Ca2CuAu [Amm2] by DFT (r2SCAN) → field gradient Vzz (Au) 15.7 ×10²¹ V/m², field gradient's asymmetry (Au) 0.71